According to r2SCAN+rVV10, BiLaO4Zn (space group P212121, orthorhombic) (without spin polarization) has a formation enthalpy of -2.27 eV/atom.
At the DFT-r2SCAN level, Ga5C4 (space group P2/m) shows a formation enthalpy of 0.08 eV/atom.